1. MgB2O4 in I-4: HSE calculated energy band gap 8.6 eV
2. K2TeSe2 in Cmc21: G0W0 with spin-orbit coupling calculated energy band gap 1.6 eV
3. CaMoO3 in Pnma: HSE calculated energy band gap 1.3 eV
4. Fe3MoO6 in R-3: HSE calculated energy band gap 0.6 eV
5. Ni7B in P4/mbm: r²SCAN calculated energy band gap 0.0 eV
6. CoGaGe2 in P3m1: r²SCAN calculated energy band gap 0.0 eV
7. zinc-blende LiBr: HSE calculated energy band gap 6.2 eV; vs lab value: LiBr (NaCl structure, Fm-3m): band gap 7.6 eV
8. ilmenite NaSbO3: HSE calculated energy band gap 4.7 eV; vs lab value: band gap 3.6 eV (ilmenite)